| crystal | space group | case | functional | remark | result |
|---|---|---|---|---|---|
| germanium | Fd$\bar{3}$m | under (110)[1$\bar{1}$0] shear, all other stress components relaxed | r²SCAN | - | ΔV/V$_0$ at shear strain γ = 1.4% 0.0 %; ΔV/V$_0$ at shear strain γ = 3.5% 0.0 %; ΔV/V$_0$ at shear strain γ = 7% 0.0 %; ΔV/V$_0$ at shear strain γ = 10.5% -0.1 %; ΔV/V$_0$ at shear strain γ = 14% -0.1 %; ΔV/V$_0$ at shear strain γ = 17.5% -0.3 % |
| AlN | P63mc | ordered alloy with Si on 1 of 8 Al sites, wurtzite structure, neutral Al7SiN8 cell of symmetry P3m1, in tension along [0001], other stresses relaxed | r²SCAN | run without spin, though a magnetic state lies lower at the highest stress | volumetric strain at a tensile strain of 1% 0.5 %; volumetric strain at a tensile strain of 2.5% 1.3 %; volumetric strain at a tensile strain of 5% 2.9 %; volumetric strain at a tensile strain of 7.5% 4.6 %; volumetric strain at a tensile strain of 10% 6.6 %; volumetric strain at a tensile strain of 12.5% 8.4 % |
| titanium | P6$_3$/mmc | tensile loading in the [10$\bar{1}$0] direction, uniaxial stress state | r²SCAN | in r2SCAN the structure is unstable, or nearly so, even before it's strained; run without spin, though a magnetic state lies lower at the highest stress | volumetric strain at a tensile strain of 15% 3.8 %; volumetric strain at a tensile strain of 17.5% 4.2 %; volumetric strain at a tensile strain of 20% 4.5 %; volumetric strain at a tensile strain of 22.5% 4.7 %; volumetric strain at a tensile strain of 25% 4.6 % |
| silicon(IV) oxide | P3$_1$21 | α-quartz type, uniaxial deformation normal to (0001), no lateral cell relaxation | r²SCAN | - | volumetric strain at a tensile strain of 33% 33.0 %; volumetric strain at a tensile strain of 36% 36.0 %; volumetric strain at a tensile strain of 39% 39.0 %; volumetric strain at a tensile strain of 40.5% 40.5 %; volumetric strain at a tensile strain of 42% 42.0 %; volumetric strain at a tensile strain of 42.8% 42.7 % |